Si-I, substitutional Cu atom (CuSi), charge 0, spin 1/2, about Cs symmetry, nucleus: Si with 4 Si at 2.34 to 2.36 Å, 2.34 Å from the atom with the most spin, mean of 2 alike
functional: DD-PBE0 on HSE06 geometries
remark: not the lowest state that a search found; not HSE06's ground state; may be spin-contaminated; sensitive to the k-mesh; the isotropic part lacks core polarization
isotropic part of the ²⁹Si hyperfine tensor: -8.28 MHz
b(²⁹Si) (A∥ = a + 2b): -4.22 MHz